Simulation summary

Calculations on Si dangling-bond defect of the Si_2O≡Si type near the interface of Al2O3 on Si(001) (0.6 Å into the Si from interface 1, the upper (001) face of Si against Al2O3, total charge 0, reaction: among the atoms of Si-H + HCl, a step that breaks Si-H and O-H and forms Si-Cl, Al-O and H-H) with HISS + transition-state theory with a kT/h prefactor (remark: one path at one site in one model; a more direct path may be much lower; the products have a lower arrangement; not checked against measurements) yield a log10(k_rev/s⁻¹) with zero-point energy correction at 125 °C of 4.0 and a log10(k_rev/s⁻¹) with zero-point energy correction at 400 °C of 7.9.
With PBE0-D3(BJ)//ωB97X-D3(BJ), we obtain for gaseous YCl2(OSiMe3) (name: dichloro(trimethylsiloxo)yttrium) (remark: not checked against measurements) a vertical ionization energy of 9.78 eV, an adiabatic IE of 9.01 eV, a VEA of 1.10 eV, an adiabatic electron affinity EA_ad of 1.23 eV and a first VDE of the corresponding monoanion of 1.50 eV.
Calculations on Ir in place of one Ti atom 2.2 Å below the Ti(0001) surface with BEEF-vdW on rescaled rev-vdW-DF2 geometries (remark: the same calculation in rev-vdW-DF2 missed its lab check on pure metals; magnetic, but relaxed without spin) yield a formation energy of substitutional Ir on the Ti site (referenced to the elemental solids) of -1.28 eV and a segregation energy relative to the equivalent site 4.5 Å below the surface (negative if this site is favored) of 0.07 eV.
Calculations on the surface reaction CH2CCHCC* → CH2CCH* + C2* on η2 CuAl(001) (Al/Cu termination, b < c < a setting) with optB88-vdW//rev-vdW-DF2 (remark: not checked against measurements) yield a reaction energy for separately adsorbed reactants and products of 0.76 eV.
Calculations on Pca2₁ HfO2 with 12.5% Sc on cation sites, compensated by vacancies on 3.12% of O sites (film constrained in plane to the (111) net of the polar phase, biaxially strained by +2%, own lowest-energy orientation, alloy modeled by one Hf28Sc4O62 SQS) with HSE06 on r²SCAN+rVV10 geometries (remark: not checked against measurements) yield a calculated VBM–CBM gap (counting any defect levels) of 5.2 eV.
With r²SCAN-D4//ωB97X-D3(BJ), we obtain for the reactant-side complex (gas-phase ligand exchange, WH3Cl3 + BH3 → WH4Cl2 + BH2Cl) (singlet state) (remark: not checked against measurements) an enthalpy relative to the separated reactants at 298 K of -87.8 kJ mol⁻¹.
Calculations on solid Fe(C5F5)(C5H5) (C5F5 has SMILES Fc1c(F)c(F)[c-](F)c1F) (P21/m molecular crystal with 2 formula units in the primitive unit cell) with rev-vdW-DF2 (remark: this method missed its lab check on differences between like compounds) yield a zero-point contribution to ΔH_sub of -2.4 kJ mol⁻¹.
With r²SCAN, we obtain for an In atom (bonded to 5 O; to 6 O without the defect; 2.62 Å from the defect) at an O vacancy holding two H (charge +2; as one H on metal and a hydroxyl; the missing O was bonded to 4 In; nearest metals In at 2.0 Å, In at 2.3 Å, In at 2.4 Å, In at 2.9 Å and In at 4.0 Å) in In2O3 (amorphous) (remark: such values missed their lab check, which had only other elements; a learned potential made the glass) a quadrupole coupling constant C_Q of ¹¹⁵In of 307 MHz and a quadrupole asymmetry parameter η of 0.24.